{"compound": "O vacancy with added 2 H near the interface of SiO2 on Si(001) (model 2)", "system": "depth in a-SiO2 = 1.4 Å, relative to interface 1", "method": "r²SCAN", "remark": "one site in one model; not checked against measurements", "binding energy (positive if bound) relative to 2 separate atoms of interstitial H 5.3 Å into the amorphous SiO2 (Fermi level at the VBM of Si) [eV]": 2.94, "binding energy (positive if bound) relative to 2 separate atoms of interstitial H 5.3 Å into the amorphous SiO2 (Fermi level at mid-gap of Si) [eV]": 3.69, "binding energy (positive if bound) relative to 2 separate atoms of interstitial H 5.3 Å into the amorphous SiO2 (Fermi level at the CBM of Si) [eV]": 3.68}